Within scalar-relativistic ωB97M-V, an isolated pair of neutral He and Kr atoms (lowest electronic state found, relative to the separate atoms) (remark: the same calculation in r2SCAN missed its lab check on noble gases' repulsion below 80 eV) is found to have an interaction energy at a separation of 1.3 Å of 10.20 eV, an interaction energy at a separation of 1.4 Å of 7.447 eV, an interaction energy at a separation of 1.5 Å of 5.392 eV, an interaction energy at a separation of 1.6 Å of 3.876 eV, an interaction energy at a separation of 1.8 Å of 1.960 eV and an interaction energy at a separation of 2 Å of 0.964 eV.

an isolated pair of neutral Sc and Au atoms (lowest electronic state found, relative to the separate atoms) was studied in scalar-relativistic Hartree-Fock (remark: not checked against measurements), where its interaction energy at a separation of 1.3 Å equals 43.70 eV, its interaction energy at a separation of 1.4 Å equals 29.16 eV, its interaction energy at a separation of 1.5 Å equals 19.61 eV, its interaction energy at a separation of 1.6 Å equals 13.17 eV, its interaction energy at a separation of 1.8 Å equals 5.550 eV and its interaction energy at a separation of 2 Å equals 1.803 eV.